Computed values

formula & space group & theory & formation energy [eV atom⁻¹] \\
\hline
HoIr2 & Fd-3m & PBE & -0.81 \\
MAX-phase V₂GeC & - & MS2 & -0.53 \\